First-principles data

With SG4, we obtain for Ca2Au2AsP in P3m1, trigonal (+3.6% [0001]/[11-20] shear strain) a computed band gap of 0.00 eV.